| crystal | space group | method | remark | net spin moment [Bohr magnetons per atom] | observed |
|---|---|---|---|---|---|
| SrMg5In2 | Immm | r²SCAN | - | 0.0 | - |
| Y₄NiS₃ | R3̄m | LDA | - | 0.0 | - |
| CaTi(BO₃)₂ | R3̄ | HSE06 | - | 0.0 | - |
| Hf3SnO8 | P2 | r²SCAN | - | 0.0 | - |
| ScMg2Al | P4mm | r²SCAN | the magnetic order is undecided | 0.1 | - |
| DyNiAl | P6̄2m | r²SCAN | 4f moments left out | 0.0 | saturation moment per atom 2 μB (Fe2P type, polycrystal, 4 K, vibrating sample magnetometer) |
| ZnAlON | Pmc21 | r2SCANh | - | 0.0 | - |
| TiV₂O₄ | Imma | r2SCAN+U | - | 0.0 | - |